At the r2SCAN ΔSCF on r2SCAN+rVV10 geometries level, a surface Hf atom (bonded to 6 O, and to N of the adsorbate; 1.6 Å below the adsorbate-free surface's top heavy atom) beside the adsorbed product of the step O-Ta(NMe2)4* + H2O → O-Ta(NMe2)3(OH)* + HNMe2 (earlier: Ta(NMe2)5 binds at O-H and loses NMe2 as HNMe2) on hydroxylated (-111) face of monoclinic-phase HfO2 bearing 2.3 terminal and 2.3 bridging OH groups per square nanometer (at a coverage of 0.76/nm²) (remark: its lab check passed, but had no case like this; its calibration, in a metal, may not carry over; the product may have lower forms; less sure for a transition metal in a compound) shows a BE(Hf 4f7/2) relative to E_vac of the surface prior to adsorption (single-line experimental calibration) of 21.23 eV.